Within WC, a (0001) slab of Sb (about 11 Å thick, with bismuth in place of the outermost antimony) is found to have a calculated band-gap energy of 0.00 eV.
K₃P [No. 194] was studied in r2SCAN meta-GGA, where its calculated band-gap energy equals 0.55 eV.
Within GGA-PBEsol, neutral antisite Ti on the Mg sublattice (Ti_Mg) in MgCdTi₂O₆ [No. 146] (cell size N_atoms = 40) is found to have an average outward movement of the atoms coordinating the defect site of -0.072 Å and a maximum atomic displacement in the host lattice of 0.087 Å.
A (110) slab of antifluorite Na₂S [No. 225] (thickness t = 7.0 Å) was studied in GGA-PBEsol (remark: doubtful: it includes the strain energy of another functional's geometry), where its γ_surf equals 0.42 J m-2.